DFT results

| crystal | space group | system | functional | remark | result |
|---|---|---|---|---|---|
| monoclinic ZrO2 | P21/c | interstitial H, charge 0, spin 1/2, about C1 symmetry, nucleus: Zr with 7 O at 2.05 to 2.30 Å, 5.71 Å from the atom with the most spin | r2SCAN on HSE06 geometries | not checked against measurements; this charge is never the stable one | quadrupole coupling eQVzz/h of ⁹¹Zr -24.9 MHz |
| the gas-phase dissociative ionization e⁻ + GeMeCl → GeCl⁺ + CH3 + 2 e⁻ | - | - | B2GP-PLYP-D3(BJ)//ωB97X-D3(BJ) | not checked against measurements | thermochemical threshold energy at 0 K 10.01 eV |